Simulation summary

Crystal; Space group; Method; Bader volume averaged over Yb sites [Å^3]; Bader volume averaged over Ir sites [Å^3]; Bader volume averaged over Si sites [Å^3]
YbIr2Si2; I4/mmm; r²SCAN; 14.7; 21.6; 11.9